First-principles data

crystal  space group  case  method  calculated direct gap E$_g$,dir [eV]
BaScAuSe3  P21/m  (010) surface, 8.1 Å film  r2SCAN+SOC  1.944